DFT results

- molybdenum monoarsenide (MoAs) (space group P6_3/mmc, no. 194), (11-20) surface plane, 6.6 Å thick: PBEsol computed energy gap 0.0 eV
- GaAl3In2Sb2As4 (space group C2, no. 5): PBEsol electron effective mass 0.04 m_e
- diindium pentatelluride (In2Te5) (space group Cmc2_1, no. 36), ultrathin sheet, 1-layer: PBE0@PBE electron affinity χ 3.3 eV
- ilmenite sodium bismuthate(11-20) surface, 8.4 Å thick: r²SCAN specific surface energy 1.0 J m⁻²
- Hf3ZrN4 (space group Pm-3m), C substituting for N (next to 6 Hf), 25% C: optB88-vdW (remark: doubtful) N(E) within ~0.4 eV of EF 0.273 states/eV per atom
- NiPtGe2(100) surface (space group Pmn2_1, no. 31), 7.2 Å thick: PBEsol N(E) within ~0.2 eV of EF 0.471 states/eV per atom
- ZrHfSe4 (space group P-3m1, no. 164), Sc_Hf, doped at 1 in 4, biaxially strained by +1.5% in the (0001) plane: rev-vdW-DF2 lattice parameter a 3.784 angstrom, cell parameter along the c axis 12.12 angstrom, mean dopant-site bond length (CN = 6) 2.699 angstrom, ΔV/V (per-atom volumes) -1.006 %
- Bi2PdPtY2 (space group R3m, no. 160): PET-MAD-S 1.6 (machine-learned potential) ΔHf -1.1 eV atom⁻¹
- galena (lead sulfide) (space group Fm-3m, no. 225), Se_S, 1-in-16 replacement: HSE06@PBE computed largest eigenvalue gap in the neighborhood of the Fermi level 0.789 eV, computed HOMO-LUMO gap 0.789 eV; vs experiment: undoped PbS (Fm-3m): band gap 0.4 eV (bulk)
- GeSn2N4 (space group R3m, no. 160): r2SCAN+rVV10 electron effective mass 0.10 m_e
- Ta3GeO8 (space group I-42m, no. 121): MACE-MPA-0 (machine-learned potential) volume per atom 12 A^3/atom
- Rb3CsSe6 (space group Cm, no. 8): rSCAN computed energy gap 0.9 eV